Computed values

[r2SCAN] Ca₂HfO₄ in #61: electron density of states mass = 0.99 m_e, effective density of conduction states at 300 K = 2.5e+19 per cm³, distance to the next conduction band = 0.13 eV, hole mass = 6.5 m_e, hole density of states mass = 18 m_e, effective density of valence states at 300 K = 1.9e+21 per cm³
[r2SCAN] Nb₄GaC₂S in #187: shear modulus = 110 GPa, Young's modulus = 277 GPa, Poisson ratio = 0.26, density = 7.31 g/cm³, hydrostatic bulk modulus = 191 GPa, universal anisotropy index = 0.43
[r2SCAN] NiIrB in #216: mean Bader basin volume (Ni) = 9.6 Å³, mean Bader basin volume (Ir) = 16.6 Å³, mean Bader basin volume (B) = 6.3 Å³
[r2SCAN] Rb₂TiW₃O₁₂ in #5: energy of formation = -2.6 eV per atom
[HSE06] TlCr₂V₃S₈ in #8: calculated band gap = 1.6 eV
[r2SCAN] Be₃(PO₄)₂·2H₂O in #15: electron density of states mass = 0.55 m_e, effective density of conduction states at 300 K = 1e+19 per cm³, distance to the next conduction band = 1.47 eV, hole mass = 9.4 m_e, hole density of states mass = 12 m_e, effective density of valence states at 300 K = 9.9e+20 per cm³
[r2SCAN] La2CuAlSe5 in Cmc21: quadrupole coupling size (Al) = 1.13 MHz, highest NQR line (Al) = 0.335 MHz
[r2SCAN] Zr12AgZn3 in P4/mmm: permittivity at 633 nm (ε1) = -8.2, permittivity at 633 nm (ε2) = 26
[r2SCAN] gallium orthoborate in #62: elastic constant (C11) = 289 GPa, elastic constant (C12) = 115 GPa, elastic constant (C13) = 143 GPa, elastic constant (C22) = 354 GPa, elastic constant (C23) = 166 GPa, elastic constant (C33) = 356 GPa
[r2SCAN] Ca₂MgPt₄Ge₃ in #115: nearest neighbours (Pt–Ge) = 2.43 Å, nearest neighbours (Mg–Pt) = 2.60 Å, nearest neighbours (Ca–Ge) = 3.20 Å
[r²SCAN+U+rVV10] CsNaWBr₆ in #163: magnetisation = 0.067 T
[r2SCAN] LaMgTl in #189: interband ε2 (0.5 eV) = 25, interband ε2 (0.75 eV) = 39, interband ε2 (1 eV) = 37, interband ε2 (1.25 eV) = 38, interband ε2 (1.5 eV) = 34, interband ε2 (2 eV) = 29
[r²SCAN + SOC] SrHf(AsO₄)₂ in #12: valence spin splitting = 0.00 meV, valence spin splitting coefficient α = 0.00 eV Å, conduction spin splitting = 0.00 meV, conduction spin splitting coefficient α = 0.00 eV Å
[r2SCAN] SrCoNiGe₂ in #119: field gradient Vzz (Ge) = 9.99 ×10²¹ V/m², field gradient's asymmetry (Ge) = 0.11, quadrupole coupling size (Ge) = 47.3 MHz, highest NQR line (Ge) = 7.88 MHz
[r²SCAN+rVV10] Rb2MgCl4 in I4/mmm: hole mass (in the ab plane) = 5.5 m_e, hole mass (along c) = 3.4 m_e
[r2SCAN] CsLi₆NbO₆ in #166: electrons per atom (filled shells, Cs 5p) = 5.9, band centre from the valence band top (filled shells, Cs 5p) = -7.22 eV, electrons per atom (filled shells, Nb 4d) = 2.6, band centre from the valence band top (filled shells, Nb 4d) = -3.13 eV, electrons per atom (filled shells, O 2p) = 5.2, band centre from the valence band top (filled shells, O 2p) = -1.59 eV